Simulation summary

Within hybrid DFT (HSE06), a vanadium atom occupying a Si lattice site in β-silicon nitride in P6₃/m (in the q = +1 charge state) is found to have an on-site IFC of V (softest axis) of 35.4 eV/Å², a middle eigenvalue of the on-site force-constant matrix of V of 41.1 eV/Å² and a largest eigenvalue of the on-site force-constant matrix of V of 48.3 eV/Å².